Simulation summary

Formula & Symmetry & System & Method & Remark & Result \\
\hline
Ti₃Zr₄ & P6₃/m, no. 176 & (21-30) surface plane & DFT-r2SCAN & - & specific surface energy 1.82 J m⁻² \\
Ti₅CaBa₄O₁₅ & Cm, no. 8 & - & DFT-r2SCAN & - & density ρ 5.57 g/cm3; energy above the convex hull of competing phases 20 meV atom⁻¹; atomization energy per atom 6.45 eV atom⁻¹ \\
NbSe3 & P21/m & (100) surface & r2SCAN+rVV10 & - & work function 5.13 eV \\
CoFeTi₂Sb₂ & R3m, no. 160 & (01-12) surface plane & DFT-r2SCAN & - & specific surface energy 1.72 J m⁻² \\
PuCu4Ga & Cmmm & - & DFT-r2SCAN & - & E_f -0.20 eV atom⁻¹ \\
melilite-type Be₂Gd₂GeO₇ & - & - & DFT-r2SCAN & - & maximum on-site magnetic moment 6.87 Bohr magnetons; μ_0M_s 0.00 T; min(E_non-FM) − E_FM -1 meV per magnetic atom \\
CuPtPd₂ & Cmmm, no. 65 & - & DFT-r2SCAN & - & density ρ 13.73 g/cm3; energy above the convex hull of competing phases -6 meV atom⁻¹; atomization energy per atom 4.55 eV atom⁻¹; DOS at the Fermi level 0.97 per eV per atom \\
NdNbO4 & C2/c & - & DFT-PBEsol & - & f → unoccupied band transition energy within Hubbard-I 6.6 eV \\
zircon VDyO₄ & - & - & DFT-r2SCAN & 4f moments left out & magnetic moment per atom 0.00 μB per atom \\
NiBaTeO₆ & P312, no. 149 & - & r2SCAN+U & - & E_f -1.64 eV atom⁻¹ \\
Pr₁₅SbI₁₆O₈₀ & C2, no. 5 & - & DFT-r2SCAN & 4f moments left out & magnetic moment per atom 0.00 μB per atom \\
AlZr₂ & I4/mcm, no. 140 & (312) surface plane & DFT-r2SCAN & - & specific surface energy 1.83 J m⁻² \\
CuSiPSe & R3m & (11-20) surface & RPBE & - & work function 4.74 eV \\
BaCa6O(PO4)4 & R-3m & - & DFT-HSE06 & - & calculated minimum direct band gap 6.07 eV; calculated band gap in the presence of spin-orbit coupling 6.07 eV \\
Al₃AgAs₂Se₂ & P-4m2, no. 115 & (001) surface plane & band alignment in G0W0 (on r2SCAN's bands) & - & G0W0 ionization potential of the most stable surface 5.92 eV; G0W0 electron affinity 3.51 eV \\
YScAl & Cmcm & (110) surface & DFT-r2SCAN & - & specific surface energy 1.29 J m⁻² \\
KC4O3N2H4I & P21/c & - & DFT-r2SCAN & - & shear modulus μ 5 GPa; Young's modulus 14 GPa \\
AgRbCO₃ & Ibca, no. 73 & - & DFT-r2SCAN & - & E_f -1.41 eV atom⁻¹ \\
GaRbTe₂ & I4/mcm, no. 140 & - & DFT-HSE06 & - & calculated minimum direct band gap 1.87 eV \\
Cu₂Sc & I4/mmm, no. 139 & - & DFT-r2SCAN & - & bulk modulus B 112 GPa \\
PbTl₅ & Cmmm, no. 65 & (131) surface plane & DFT-r2SCAN & - & specific surface energy 0.34 J m⁻² \\
SrCsH₃ & Pm-3m, no. 221 & - & an estimate of Ce³⁺'s light (r2SCAN+U ΔSCF and a learned potential's force constants, scaled to measurement) & - & est. Ce(III) 5d-to-4f transition energy in emission 2.15 eV \\
CsHgBrCl2 & P4/mmm & - & r2SCAN+rVV10 & - & magnetic moment per atom 0.00 μB per atom \\
BeHg₃Se₄ & I-42m, no. 121 & (110) surface plane & DFT-r2SCAN & - & specific surface energy 0.25 J m⁻² \\